First-principles data

When Ru2ZrSc (P4/mmm) is calculated with DFT-r2SCAN (remark: metallic, and in good metals electrons carry most of the heat), the Wiedemann–Franz estimate of κ_e at T = 300 K is 200 W m-1 K-1, the ratio of bulk to shear moduli (K/G) is 2.09, the longitudinal sound velocity is 5.83 km/s, the speed of sound (transverse waves) is 3.15 km/s, the average elastic wave velocity v_m is 3.51 km/s, the Debye temperature T_D is 408 K and the minimum lattice thermal conductivity κ_min is 1.0 W m-1 K-1. We ran DFT-r2SCAN on La2Rh5B4 (Fmmm) (remark: metallic, and in good metals electrons carry most of the heat) and found that its Wiedemann–Franz estimate of κ_e at T = 300 K is 16 W m-1 K-1, its ratio of bulk to shear moduli (K/G) is 2.05, its longitudinal sound velocity is 5.90 km/s, its speed of sound (transverse waves) is 3.20 km/s, its average elastic wave velocity v_m is 3.57 km/s, its Debye temperature T_D is 439 K and its minimum lattice thermal conductivity κ_min is 1.2 W m-1 K-1. When Mo2Ho2C3 (C2/m) is calculated with DFT-r2SCAN (remark: metallic, and in good metals electrons carry most of the heat), the Wiedemann–Franz estimate of κ_e at T = 300 K is 11 W m-1 K-1, the ratio of bulk to shear moduli (K/G) is 1.55, the longitudinal sound velocity is 5.90 km/s, the speed of sound (transverse waves) is 3.47 km/s, the average elastic wave velocity v_m is 3.85 km/s, the Debye temperature T_D is 469 K and the minimum lattice thermal conductivity κ_min is 1.2 W m-1 K-1. When Y6In3O2 (I4/mmm) is calculated with DFT-r2SCAN (remark: metallic, and in good metals electrons carry most of the heat), the Wiedemann–Franz estimate of κ_e at T = 300 K is 9.7 W m-1 K-1, the ratio of bulk to shear moduli (K/G) is 2.11, the longitudinal sound velocity is 4.52 km/s, the speed of sound (transverse waves) is 2.44 km/s, the average elastic wave velocity v_m is 2.72 km/s, the Debye temperature T_D is 278 K and the minimum lattice thermal conductivity κ_min is 0.62 W m-1 K-1. We ran DFT-r2SCAN on IrNiMgSc (F-43m) (remark: metallic, and in good metals electrons carry most of the heat) and found that its Wiedemann–Franz estimate of κ_e at T = 300 K is 96 W m-1 K-1, its ratio of bulk to shear moduli (K/G) is 2.30, its longitudinal sound velocity is 4.91 km/s, its speed of sound (transverse waves) is 2.58 km/s, its average elastic wave velocity v_m is 2.88 km/s, its Debye temperature T_D is 346 K and its minimum lattice thermal conductivity κ_min is 0.91 W m-1 K-1. When MgTa3Ru4 (I4/mmm) is calculated with DFT-r2SCAN (remark: metallic, and in good metals electrons carry most of the heat), the Wiedemann–Franz estimate of κ_e at T = 300 K is 15 W m-1 K-1, the ratio of bulk to shear moduli (K/G) is 2.14, the longitudinal sound velocity is 5.47 km/s, the speed of sound (transverse waves) is 2.93 km/s, the average elastic wave velocity v_m is 3.27 km/s, the Debye temperature T_D is 392 K and the minimum lattice thermal conductivity κ_min is 1.0 W m-1 K-1. We ran DFT-r2SCAN on AgCu3Pd2 (P4/mmm) (remark: metallic, and in good metals electrons carry most of the heat) and found that its carrier thermal conductivity LσT at 300 K calculated with PBEsol is 260 W m-1 K-1, its ratio of bulk to shear moduli (K/G) is 3.56, its longitudinal sound velocity is 4.52 km/s, its speed of sound (transverse waves) is 2.04 km/s, its average elastic wave velocity v_m is 2.30 km/s, its Debye temperature T_D is 287 K and its minimum lattice thermal conductivity κ_min is 0.84 W m-1 K-1. When Y4CO2N (I4/mmm) is calculated with DFT-r2SCAN (remark: metallic, and in good metals electrons carry most of the heat), the Wiedemann–Franz estimate of κ_e at T = 300 K is 34 W m-1 K-1, the ratio of bulk to shear moduli (K/G) is 1.35, the longitudinal sound velocity is 7.30 km/s, the speed of sound (transverse waves) is 4.46 km/s, the average elastic wave velocity v_m is 4.92 km/s, the Debye temperature T_D is 599 K and the minimum lattice thermal conductivity κ_min is 1.5 W m-1 K-1. When LiRh3 (Imm2) is calculated with DFT-r2SCAN (remark: metallic, and in good metals electrons carry most of the heat), the Wiedemann–Franz estimate of κ_e at T = 300 K is 66 W m-1 K-1, the ratio of bulk to shear moduli (K/G) is 2.19, the longitudinal sound velocity is 5.70 km/s, the speed of sound (transverse waves) is 3.04 km/s, the average elastic wave velocity v_m is 3.39 km/s, the Debye temperature T_D is 427 K and the minimum lattice thermal conductivity κ_min is 1.2 W m-1 K-1. We ran DFT-r2SCAN on AgPtY2 (Amm2) (remark: metallic, and in good metals electrons carry most of the heat) and found that its Wiedemann–Franz estimate of κ_e at T = 300 K is 36 W m-1 K-1, its ratio of bulk to shear moduli (K/G) is 3.26, its longitudinal sound velocity is 3.82 km/s, its speed of sound (transverse waves) is 1.78 km/s, its average elastic wave velocity v_m is 2.01 km/s, its Debye temperature T_D is 209 K and its minimum lattice thermal conductivity κ_min is 0.50 W m-1 K-1. We ran DFT-r2SCAN on NbIn2 (P4/mmm) (remark: metallic, and in good metals electrons carry most of the heat) and found that its Wiedemann–Franz estimate of κ_e at T = 300 K is 38 W m-1 K-1, its ratio of bulk to shear moduli (K/G) is 2.65, its longitudinal sound velocity is 4.27 km/s, its speed of sound (transverse waves) is 2.14 km/s, its average elastic wave velocity v_m is 2.40 km/s, its Debye temperature T_D is 257 K and its minimum lattice thermal conductivity κ_min is 0.61 W m-1 K-1. We ran DFT-r2SCAN on Cu7Si (Fm-3m) (remark: metallic, and in good metals electrons carry most of the heat) and found that its Wiedemann–Franz estimate of κ_e at T = 300 K is 120 W m-1 K-1, its ratio of bulk to shear moduli (K/G) is 3.04, its longitudinal sound velocity is 5.31 km/s, its speed of sound (transverse waves) is 2.54 km/s, its average elastic wave velocity v_m is 2.86 km/s, its Debye temperature T_D is 377 K and its minimum lattice thermal conductivity κ_min is 1.1 W m-1 K-1. We ran DFT-r2SCAN on ZrHf3N (Pm-3m) (remark: metallic, and in good metals electrons carry most of the heat) and found that its Wiedemann–Franz estimate of κ_e at T = 300 K is 25 W m-1 K-1, its ratio of bulk to shear moduli (K/G) is 1.84, its longitudinal sound velocity is 4.71 km/s, its speed of sound (transverse waves) is 2.64 km/s, its average elastic wave velocity v_m is 2.94 km/s, its Debye temperature T_D is 332 K and its minimum lattice thermal conductivity κ_min is 0.80 W m-1 K-1. We ran DFT-r2SCAN on ZnPtSr (P6_3/mmc) (remark: metallic, and in good metals electrons carry most of the heat) and found that its Wiedemann–Franz estimate of κ_e at T = 300 K is 74 W m-1 K-1, its ratio of bulk to shear moduli (K/G) is 2.53, its longitudinal sound velocity is 3.48 km/s, its speed of sound (transverse waves) is 1.77 km/s, its average elastic wave velocity v_m is 1.98 km/s, its Debye temperature T_D is 206 K and its minimum lattice thermal conductivity κ_min is 0.48 W m-1 K-1. When ruthenium monosilicide (P2_1/c) is calculated with DFT-r2SCAN (remark: metallic, and in good metals electrons carry most of the heat), the Wiedemann–Franz estimate of κ_e at T = 300 K is 15 W m-1 K-1, the ratio of bulk to shear moduli (K/G) is 2.34, the longitudinal sound velocity is 6.33 km/s, the speed of sound (transverse waves) is 3.30 km/s, the average elastic wave velocity v_m is 3.69 km/s, the Debye temperature T_D is 469 K and the minimum lattice thermal conductivity κ_min is 1.3 W m-1 K-1. We ran DFT-r2SCAN on Al2ZnNi5 (Cmmm) (remark: metallic, and in good metals electrons carry most of the heat) and found that its Wiedemann–Franz estimate of κ_e at T = 300 K is 59 W m-1 K-1, its ratio of bulk to shear moduli (K/G) is 2.00, its longitudinal sound velocity is 6.42 km/s, its speed of sound (transverse waves) is 3.52 km/s, its average elastic wave velocity v_m is 3.92 km/s, its Debye temperature T_D is 521 K and its minimum lattice thermal conductivity κ_min is 1.5 W m-1 K-1. When NiSc (Pm-3m) is calculated with DFT-r2SCAN (remark: metallic, and in good metals electrons carry most of the heat), the Wiedemann–Franz estimate of κ_e at T = 300 K is 88 W m-1 K-1, the ratio of bulk to shear moduli (K/G) is 2.40, the longitudinal sound velocity is 5.74 km/s, the speed of sound (transverse waves) is 2.97 km/s, the average elastic wave velocity v_m is 3.33 km/s, the Debye temperature T_D is 397 K and the minimum lattice thermal conductivity κ_min is 1.0 W m-1 K-1. We ran DFT-r2SCAN on AuPtSr2N (P4/mmm) (remark: metallic, and in good metals electrons carry most of the heat) and found that its Wiedemann–Franz estimate of κ_e at T = 300 K is 60 W m-1 K-1, its ratio of bulk to shear moduli (K/G) is 2.08, its longitudinal sound velocity is 3.75 km/s, its speed of sound (transverse waves) is 2.03 km/s, its average elastic wave velocity v_m is 2.27 km/s, its Debye temperature T_D is 240 K and its minimum lattice thermal conductivity κ_min is 0.55 W m-1 K-1. We ran DFT-r2SCAN on SmNiSi2 (Cmcm) (remark: metallic, and in good metals electrons carry most of the heat) and found that its Wiedemann–Franz estimate of κ_e at T = 300 K is 38 W m-1 K-1, its ratio of bulk to shear moduli (K/G) is 1.71, its longitudinal sound velocity is 5.86 km/s, its speed of sound (transverse waves) is 3.36 km/s, its average elastic wave velocity v_m is 3.73 km/s, its Debye temperature T_D is 434 K and its minimum lattice thermal conductivity κ_min is 1.1 W m-1 K-1. When MoV4Nb (F-43m) is calculated with DFT-r2SCAN (remark: metallic, and in good metals electrons carry most of the heat), the Wiedemann–Franz estimate of κ_e at T = 300 K is 46 W m-1 K-1, the ratio of bulk to shear moduli (K/G) is 2.88, the longitudinal sound velocity is 6.48 km/s, the speed of sound (transverse waves) is 3.16 km/s, the average elastic wave velocity v_m is 3.55 km/s, the Debye temperature T_D is 432 K and the minimum lattice thermal conductivity κ_min is 1.2 W m-1 K-1. When Ga2LaSi2 (P-3m1) is calculated with DFT-r2SCAN (remark: metallic, and in good metals electrons carry most of the heat), the Wiedemann–Franz estimate of κ_e at T = 300 K is 19 W m-1 K-1, the ratio of bulk to shear moduli (K/G) is 2.27, the longitudinal sound velocity is 4.76 km/s, the speed of sound (transverse waves) is 2.51 km/s, the average elastic wave velocity v_m is 2.81 km/s, the Debye temperature T_D is 299 K and the minimum lattice thermal conductivity κ_min is 0.70 W m-1 K-1. When PdAlO2 (R-3m) is calculated with DFT-r2SCAN (remark: metallic, and in good metals electrons carry most of the heat), the Wiedemann–Franz estimate of κ_e at T = 300 K is 180 W m-1 K-1, the ratio of bulk to shear moduli (K/G) is 2.01, the longitudinal sound velocity is 7.21 km/s, the speed of sound (transverse waves) is 3.94 km/s, the average elastic wave velocity v_m is 4.40 km/s, the Debye temperature T_D is 601 K and the minimum lattice thermal conductivity κ_min is 1.8 W m-1 K-1. When Mg2La3Ca (P4/mmm) is calculated with DFT-r2SCAN (remark: metallic, and in good metals electrons carry most of the heat), the carrier thermal conductivity LσT at 300 K calculated with PBEsol is 13 W m-1 K-1, the ratio of bulk to shear moduli (K/G) is 1.53, the longitudinal sound velocity is 3.59 km/s, the speed of sound (transverse waves) is 2.12 km/s, the average elastic wave velocity v_m is 2.35 km/s, the Debye temperature T_D is 215 K and the minimum lattice thermal conductivity κ_min is 0.41 W m-1 K-1. We ran DFT-r2SCAN on TiTa2Si2 (P4/mbm) (remark: metallic, and in good metals electrons carry most of the heat) and found that its Wiedemann–Franz estimate of κ_e at T = 300 K is 28 W m-1 K-1, its ratio of bulk to shear moduli (K/G) is 1.48, its longitudinal sound velocity is 6.23 km/s, its speed of sound (transverse waves) is 3.71 km/s, its average elastic wave velocity v_m is 4.11 km/s, its Debye temperature T_D is 493 K and its minimum lattice thermal conductivity κ_min is 1.2 W m-1 K-1. We ran DFT-r2SCAN on AlY2CaO (P4/mmm) (remark: metallic, and in good metals electrons carry most of the heat) and found that its Wiedemann–Franz estimate of κ_e at T = 300 K is 26 W m-1 K-1, its ratio of bulk to shear moduli (K/G) is 1.36, its longitudinal sound velocity is 6.17 km/s, its speed of sound (transverse waves) is 3.75 km/s, its average elastic wave velocity v_m is 4.15 km/s, its Debye temperature T_D is 446 K and its minimum lattice thermal conductivity κ_min is 0.99 W m-1 K-1. We ran DFT-r2SCAN on InPdDy (P-62m) (remark: metallic, and in good metals electrons carry most of the heat) and found that its Wiedemann–Franz estimate of κ_e at T = 300 K is 13 W m-1 K-1, its ratio of bulk to shear moduli (K/G) is 3.20, its longitudinal sound velocity is 3.73 km/s, its speed of sound (transverse waves) is 1.75 km/s, its average elastic wave velocity v_m is 1.97 km/s, its Debye temperature T_D is 211 K and its minimum lattice thermal conductivity κ_min is 0.52 W m-1 K-1. When Pd4BaB (Pnma) is calculated with DFT-r2SCAN (remark: metallic, and in good metals electrons carry most of the heat), the Wiedemann–Franz estimate of κ_e at T = 300 K is 30 W m-1 K-1, the ratio of bulk to shear moduli (K/G) is 2.64, the longitudinal sound velocity is 4.16 km/s, the speed of sound (transverse waves) is 2.09 km/s, the average elastic wave velocity v_m is 2.34 km/s, the Debye temperature T_D is 269 K and the minimum lattice thermal conductivity κ_min is 0.69 W m-1 K-1. We ran DFT-r2SCAN on LuFe2B2 (I4/mmm) (remark: metallic, and in good metals electrons carry most of the heat) and found that its carrier thermal conductivity LσT at 300 K calculated with PBEsol is 24 W m-1 K-1, its ratio of bulk to shear moduli (K/G) is 1.93, its longitudinal sound velocity is 5.94 km/s, its speed of sound (transverse waves) is 3.29 km/s, its average elastic wave velocity v_m is 3.66 km/s, its Debye temperature T_D is 490 K and its minimum lattice thermal conductivity κ_min is 1.4 W m-1 K-1. When AlTi3B4 (Pmmm) is calculated with DFT-r2SCAN (remark: metallic, and in good metals electrons carry most of the heat), the Wiedemann–Franz estimate of κ_e at T = 300 K is 27 W m-1 K-1, the ratio of bulk to shear moduli (K/G) is 1.08, the longitudinal sound velocity is 10.2 km/s, the speed of sound (transverse waves) is 6.56 km/s, the average elastic wave velocity v_m is 7.20 km/s, the Debye temperature T_D is 986 K and the minimum lattice thermal conductivity κ_min is 2.7 W m-1 K-1. When GaHf4Ge (I422) is calculated with DFT-r2SCAN (remark: metallic, and in good metals electrons carry most of the heat), the Wiedemann–Franz estimate of κ_e at T = 300 K is 23 W m-1 K-1, the ratio of bulk to shear moduli (K/G) is 1.47, the longitudinal sound velocity is 4.58 km/s, the speed of sound (transverse waves) is 2.73 km/s, the average elastic wave velocity v_m is 3.03 km/s, the Debye temperature T_D is 335 K and the minimum lattice thermal conductivity κ_min is 0.77 W m-1 K-1. We ran DFT-r2SCAN on GaZnSr (Imm2) (remark: metallic, and in good metals electrons carry most of the heat) and found that its Wiedemann–Franz estimate of κ_e at T = 300 K is 15 W m-1 K-1, its ratio of bulk to shear moduli (K/G) is 1.43, its longitudinal sound velocity is 4.03 km/s, its speed of sound (transverse waves) is 2.42 km/s, its average elastic wave velocity v_m is 2.68 km/s, its Debye temperature T_D is 278 K and its minimum lattice thermal conductivity κ_min is 0.60 W m-1 K-1. When Ti4Si2CN (P-3m1) is calculated with DFT-r2SCAN (remark: metallic, and in good metals electrons carry most of the heat), the Wiedemann–Franz estimate of κ_e at T = 300 K is 45 W m-1 K-1, the ratio of bulk to shear moduli (K/G) is 1.43, the longitudinal sound velocity is 8.84 km/s, the speed of sound (transverse waves) is 5.32 km/s, the average elastic wave velocity v_m is 5.88 km/s, the Debye temperature T_D is 754 K and the minimum lattice thermal conductivity κ_min is 2.0 W m-1 K-1.